LaMnInO5 [Pbam]
functional: Boltzmann equation in r2SCAN+U
share of the lattice thermal conductivity that is tunnelling between modes at 300 K by the Boltzmann equation in r2SCAN+U: 5.47 %
mean width of the phonons, as a share of their frequency, in r2SCAN+U at 300 K: 1.5 %

NaGeN [P63mc], gap: own, wavelength: 589, thickness: 500
functional: r2SCAN+rVV10 with independent particles and r2SCAN+rVV10's gap, where absorption reaches 1 per μm
remark: by direct transitions alone, 0.40 eV above the indirect gap
photon energy at which absorption reaches 1 per μm: 2.56 eV

HfTi4N4 [I4/m]
functional: the bands' velocities (r2SCAN, with PBEsol's spin-orbit correction)
plasma energy in r2SCAN: 4.08 eV

CaVP2O7 [P-1]
functional: r2SCAN+U
formation energy: -2.79 eV per atom

copper(I) tetracyanoborate (CuBC4N4) [P-43m]
functional: rev-vdW-DF2
density: 1.88 g/cm³
energy above competing phases: 498 meV/atom
observed: density = 1.94 g/cm³ (experimental density, not X-ray)

Sr3Ga2P4 [C2/c]
functional: r²SCAN
density: 3.89 g/cm³
energy above competing phases: -13 meV/atom
cohesive energy: 3.79 eV/atom
observed: density = 3.931 g/cm³ (monoclinic, single crystal, 200 K, X-ray density)

zircon (ZrSiO4)
functional: DD-RSH-CAM with spin-orbit coupling
computed band gap: 8.04 eV
observed: band gap = 6.5 eV (body-centred tetragonal, approximate)

TiSe5 [Cmcm]
functional: vdW-DF3-opt2
formation energy: -0.59 eV per atom